First-principles data

| Formula | System | Functional | Remark | EB(O 1s) (adsorbate-free surface E_vac = 0, calibrated to one experimental line) [eV] | O 1s CLS relative to the substrate component [eV] |
|---|---|---|---|---|---|
| OH-terminated α-quartz SiO2(0001) with 9.7 OH nm⁻² as geminal silanols | surface O atom (bonded to Si, and to Sn of the adsorbate; accepting an H bond from O; 0.1 Å above the adsorbate-free surface's top heavy atom) beside reacted Sn(NMe2)4 (turned into C8H26N4Sn (with H2 from the slab, on O)), 0.70 nm⁻² coverage | HSE06 ΔSCF on r2SCAN+rVV10 geometries | its lab check passed, but had no case like this; other products may be lower | 537.24 | -0.74 |